crystal, system, theory, remark, result
H interstitial in amorphous In-W-O (In:W = 5:1), "E_F at the CBM, referenced to ½H2", HSE06 (relaxed in HSE06), "a learned potential made the glass; not checked against measurements; single trapped electrons weren't searched, and may be lower in hybrids", "standard deviation over sites of the formation energy (charge +1) 0.24 eV; standard deviation over sites of the formation energy (charge -1) 0.30 eV; standard deviation over sites of the formation energy (charge -1, counting only the hydride at -1) 0.29 eV"
one H substituting for O in amorphous In-Si-Zn oxide (In:Si:Zn = 3:1:2), "Fermi level at the conduction-band minimum, relative to ½O2 and ½H2", DD-PBE0, a learned potential made the glass; not checked against measurements, standard deviation over sites of the formation energy (charge +1) 0.33 eV
oxygen vacancy in amorphous indium–tin–zinc oxide (In:Sn:Zn atomic ratio 4:1:1), "E_F at the CBM, referenced to ½O2", HSE06, "a learned potential made the glass; not checked against measurements; some of its traps are shallow in r2SCAN, and may ionise in a larger cell; at some sites another trap is over 1 eV lower", standard deviation over sites of the formation energy (charge 0) 0.56 eV
O interstitial in amorphous In-Ga-O (In:Ga = 1:5), "E_F at the CBM, referenced to ½O2", HSE06 (relaxed in HSE06), "a learned potential made the glass; not checked against measurements, and a related check on crystals missed", standard deviation over sites of the formation energy (charge -2) 0.36 eV
an O vacancy in amorphous In-Si oxide (In:Si = 14:1), "Fermi level at the conduction band minimum, against ½O2", r2SCAN, a learned potential made the glass; not checked against measurements, standard deviation over sites of the formation energy (charge +2) 0.70 eV
interstitial F in amorphous In-Ga-Zn oxide (In:Ga:Zn = 1:2:1), "Fermi level at the conduction band minimum, against ½F2", HSE06, a learned potential made the glass; not checked against measurements, standard deviation over sites of the formation energy (charge -1) 0.26 eV
H interstitial in amorphous Sn-Zn-O (Sn:Zn = 1:1), "E_F at the CBM, referenced to ½H2", r2SCAN, a learned potential made the glass; not checked against measurements, "standard deviation over sites of the formation energy (charge +1) 0.16 eV; standard deviation over sites of the formation energy (charge -1, counting only the hydride at -1) 0.30 eV"
F dopant at the O site of amorphous Ga-Zn-O with cation ratio Ga:Zn = 2:1, "Fermi level at the conduction-band minimum, relative to ½F2 and ½O2", HSE06, a learned potential made the glass; not checked against measurements, standard deviation over sites of the formation energy (charge +1) 0.42 eV; standard deviation over sites of the formation energy (charge -1) 0.51 eV
oxygen interstitial defect in amorphous In-Ga-Zn oxide of metal composition In:Ga:Zn = 5:1:3, "E_F at the CBM, referenced to ½O2", HISS, "a learned potential made the glass; not checked against measurements, and a related check on crystals missed", standard deviation over sites of the formation energy (charge -2) 0.39 eV
Cl_i in low-density a-InGaZnO4 (ρ = 5.24 g/cm³), "E_F at the CBM, referenced to ½Cl2", DD-PBE0, a learned potential made the glass; not checked against measurements, standard deviation over sites of the formation energy (charge -1) 0.21 eV
one F atom replacing one O atom in amorphous In-Ga-Zn oxide (In:Ga:Zn atomic ratio 2:1:2), "Fermi level at the conduction-band minimum, relative to ½F2 and ½O2", DD-PBE0, a learned potential made the glass; not checked against measurements; some sites trap no further electrons, standard deviation over sites of the formation energy (charge +1) 0.38 eV
single H substituting for one O in amorphous In–La oxide of composition In:La = 5:1, "Fermi level at the conduction-band minimum, relative to ½O2 and ½H2", HSE06, "a learned potential made the glass; not checked against measurements; some of its traps are shallow in r2SCAN, and may ionise in a larger cell", standard deviation over sites of the formation energy (charge -1) 0.68 eV
hydrogen interstitial defect in amorphous In-Sn-Zn oxide of metal composition In:Sn:Zn = 1:1:1, "E_F at the CBM, referenced to ½H2", HSE06, a learned potential made the glass; not checked against measurements, "standard deviation over sites of the formation energy (charge +1) 0.19 eV; standard deviation over sites of the formation energy (charge -1, counting only the hydride at -1) 0.54 eV"